Calculated properties

crystal  case  method  remark  result
reaction Ir(MeCp)(chd)* → Ir(chd)* + (MeCp)* on Ir(100)  chd: 1,3-cyclohexadiene  harmonic transition-state theory on RPBE//rev-vdW-DF2  an adsorbate's ring lies on the surface, and has nearly left its metal  log10 of the forward rate constant in s⁻¹ (200 °C) 8.9; log10 of the forward rate constant in s⁻¹ (300 °C) 9.7; log10 of the forward rate constant in s⁻¹ (400 °C) 10.3
the reaction IrCl(CO)3* → IrCl(CO)2* + CO* on Si-terminated IrSi(011) (axes b < a < c) precovered with 10.2 H per nm²  1.57 nm² cell  harmonic transition-state theory on RPBE//rev-vdW-DF2  the layer rearranges into a higher form than its reference, and a lower one may exist; may be too fast, as any rise to the separated fragments isn't counted  log10 of the forward rate constant in s⁻¹ (200 °C) 12.6; log10 of the forward rate constant in s⁻¹ (300 °C) 12.6; log10 of the forward rate constant in s⁻¹ (400 °C) 12.6; log10 of the reaction probability per collision from the gas (300 °C, if the layer doesn't block it) -1.8